Calculated properties

## Ta2NbAl2, (100) film, about 14 Å thick (on the ordered crystal's own axes)
r2SCAN meta-GGA results
electronic DOS in a window of about ±0.2 eV centered on the Fermi energy: 0.577 states/eV per atom